[r²SCAN ΔSCF] amorphous ZrO2 between Pt(111) electrodes, Zr atom (bonded to 6 O at 1.99 to 2.43 Å and 1 Pt at 3.26 Å; 2.9 Å into the amorphous ZrO2 from the electrode's outer plane) in a stack (remark: atoms' shifts narrowly missed their lab check; one small model of the interface; the shift's zero is unsure by a few tenths of an eV): EB − ⟨EB⟩ for Zr 3d (average taken in amorphous ZrO₂, 3–5.5 Å from the metal) = -0.39 eV
[RPBE] supported Cu_4 cluster on bare c-TaN(100) with a distorted substrate, lowest-energy isomer identified, without surface reaction (remark: the same calculation in r2SCAN+rVV10 missed its lab check; a soft, vacancy-free slab, unlike the real crystal): Eb/n relative to isolated adatoms (positive = attractive) = 0.51 eV, energy to remove one atom from the cluster as an isolated adatom = 0.91 eV, formation energy per metal atom (reference: bulk metal) = 0.81 eV, mean adsorption energy per atom relative to free atoms (positive = exothermic) = 2.23 eV, energy required to break up into separate 2- and 2-atom clusters on the surface = 1.12 eV
[ωB97M-V/SMD//B3LYP-D4] B-O bond breaking by aqueous HF etchant in a BF₂-OSi(OH)₃ cluster model of BSG (borosilicate glass), plus 3 explicit H2O, etchant conc. 1 M, proceeding associatively (remark: this method missed its lab check): reactant-complex free energy at 25 °C, referenced to the free reactants = 12.3 kJ mol⁻¹, free energy ΔG of the reaction intermediate referenced to infinitely separated reactants (adduct, 25 °C) = -45.7 kJ mol⁻¹, free energy of the product complex with respect to the isolated reactants at 25 °C = -37.4 kJ mol⁻¹
[rev-vdW-DF2 on r²SCAN+rVV10 geometries] one H atom on free-standing pristine graphene, at the transition state for passing through (remark: the spin state depends on the k-mesh): total magnetic moment = 0.00 Bohr magnetons